Calculated properties

1. Ti$_{3}$Pt$_{2}$Ga (space group P4/mmm), neutral Ga vacancy, calculated in a cell of 24 atoms: DFT (PBEsol) electronic density of states near the Fermi level (within about 0.4 eV) 1.019 states/eV per atom
2. Sn$_{5}$Ge$_{7}$ (space group P3m1), B dopant on a Ge site (site 1 of 7), 1 of 21 replaced: r2SCAN+SOC (remark: doubtful: it includes the strain energy of another functional's geometry) substitution energy E$_{sub}$ 1.7 eV
3. BaRhIn$_{2}$ (space group Cmcm), (001) slab, film 4.0 angstroms in thickness: r2SCAN meta-GGA mean nearest-neighbour (NN) spacing 2.784 Å, slab thickness between the outermost nuclei 2.957 Å, shortest interatomic distance 2.734 Å
4. stannite Cu2HgSnTe4, substitutional Se on the Hg site (Se_Hg), 1 in 4: HSE06 hybrid DFT substitution energy E$_{sub}$ 1.8 eV